At the r2SCAN+rVV10 level, C3H8CuN2O4 [P21/c, monoclinic] shows a N–H nearest-neighbor distance of 1.02 Å, a H–C nearest-neighbor distance of 1.09 Å, a N–O nearest-neighbor distance of 1.23 Å, a C–O nearest-neighbor distance of 1.41 Å and a Cu–O nearest-neighbor distance of 1.93 Å.
According to DFT-r2SCAN, ordered YGa0.5Al0.5 [Fm-3m, cubic] has an Y–Al nearest-neighbor distance of 3.11 Å and an Y–Ga nearest-neighbor distance of 3.11 Å.
At the r2SCAN+U level, TlFeAlF6 [C2] shows an Al–F nearest-neighbor distance of 1.81 Å, a Fe–F nearest-neighbor distance of 2.07 Å and a Tl–F nearest-neighbor distance of 2.79 Å.
At the DFT-r2SCAN level, ZrCu4Ge2 [P42/mnm, tetragonal] shows a Cu–Ge nearest-neighbor distance of 2.41 Å and a Zr–Ge nearest-neighbor distance of 2.89 Å.
At the r2SCAN+U level, Li2FeF5 [Cmcm] shows a Li–F nearest-neighbor distance of 1.88 Å and a Fe–F nearest-neighbor distance of 1.89 Å.
According to DFT-r2SCAN, Cu2MnTi3S8 [R-3m, rhombohedral] has a Cu–S nearest-neighbor distance of 2.25 Å, a Ti–S nearest-neighbor distance of 2.43 Å and a Mn–S nearest-neighbor distance of 2.47 Å.
According to DFT-r2SCAN, Ag3AuZn [C2/m, monoclinic] has an Au–Zn nearest-neighbor distance of 2.68 Å, an Ag–Zn nearest-neighbor distance of 2.77 Å and a NN Ag–Ag separation of 2.80 Å.
At the DFT-r2SCAN level, Li3Er2ScSe6 [C2/m, monoclinic] shows a Sc–Se nearest-neighbor distance of 2.73 Å, a Li–Se nearest-neighbor distance of 2.77 Å and an Er–Se nearest-neighbor distance of 2.81 Å.
At the DFT-r2SCAN level, Ca3Rh2Cu [P4/mmm, tetragonal] shows a Ca–Rh nearest-neighbor distance of 2.91 Å and a Ca–Cu nearest-neighbor distance of 3.06 Å.
According to DFT-r2SCAN, Ba2GaGe3 [Fmmm, orthorhombic] has a Ga–Ge nearest-neighbor distance of 2.48 Å and a Ba–Ge nearest-neighbor distance of 3.52 Å.
According to DFT-r2SCAN, HfTi2Zn [P4/mmm, tetragonal] has a Hf–Zn nearest-neighbor distance of 2.90 Å and a NN Ti–Ti separation of 2.90 Å.
At the DFT-r2SCAN level, Li3InAs2 [Ibam, orthorhombic] shows a Li–As nearest-neighbor distance of 2.59 Å and an In–As nearest-neighbor distance of 2.69 Å.